{"compound": "Cd2GaZr", "space_group": "I4/mmm", "method": "GGA-PBEsol", "energy of formation [eV/atom]": -0.19}
{"compound": "C6H6N4O2", "space_group": "P-1", "method": "r²SCAN+D3(BJ)", "longest distance from N to its first shell of neighbours [Å]": 1.338}